First-principles data

| Crystal | Symmetry | System | Method | Remark | Result |
|---|---|---|---|---|---|
| HfZrVTe6 (hafnium zirconium vanadium telluride) | Cm, monoclinic | ISPIN = 1 | rVV10 | - | volume per atom 29.5 Å³ per atom |
| In3BN2P2 | P3m1 | -3.6% biaxial strain in the (0001) plane | DFT-PBEsol | - | density of states within about 0.2 eV of the Fermi energy 0.182 states/eV per atom; E_strained − E_unstrained 25.97 meV/atom; avg. in-plane stress (+ = tension) -6.697 GPa |
| intermetallic TaVPt8 | Cmmm, orthorhombic | - | DFT-PBEsol | doubtful: the k-mesh, or the interpolation on it, may be too coarse | density of states within about 0.2 eV of the Fermi energy 1.124 states/eV per atom |
| intermetallic RuCoPtPd | Pmmm, orthorhombic | - | DFT-PBEsol | - | frequency of the lowest Γ-point optical mode (negative values denote imaginary frequencies) 129.2 cm⁻¹ |
| In2AlBSb4 | Amm2 | - | TPSS | - | formation energy per atom 0.19 eV atom⁻¹ |
| ordered Si0.3Ge0.7 | I-4m2, tetragonal | +1.6% strain applied along the [100] axis | DFT-PBEsol | doubtful: the gap is so narrow that the bands may be crossed or inverted | calculated electronic band gap 0.12 eV |
| intermetallic Ta2CoCuAl4 | R-3m, rhombohedral | - | SevenNet-0 (machine-learned potential) | - | elastic stiffness coefficient c11 24.02 GPa; elastic stiffness coefficient c12 344.4 GPa; elastic stiffness coefficient c13 95.49 GPa; elastic stiffness coefficient c33 332.5 GPa; elastic stiffness coefficient c44 2.93 GPa |
| HfZrTi2Nb4Ge4 | Amm2, orthorhombic | +2% strain applied along the [100] axis | DFT (r2SCAN) | - | longest center-to-vertex distance in the Ge coordination polyhedron 2.807 Å; mean transverse normal strain -0.332 % |
| MgCd3ZnS3Se2 | Cm | Cm order with 37% unlike pairs | DFT (r2SCAN) | - | volume per atom 24.9 Å³ per atom |
| La2PbSnO6 (lanthanum lead tin oxide) | R3, rhombohedral | - | hybrid DFT (HSE06) | - | calculated electronic band gap 3.83 eV |
| Mg2PbZnTe4 (magnesium lead zinc telluride) | Pm, monoclinic | +0.5% strain applied along the [100] axis | DFT (r2SCAN) | - | median optical transition energy E_med 4.375 eV; E_strained − E_unstrained 0.079 meV/atom; uniaxial normal stress (compression negative) 0.167 GPa |
| MgHgZn3S5 | Imm2 | - | WC | - | reciprocal of the direction-averaged inverse hole effective mass 0.462 m_0 |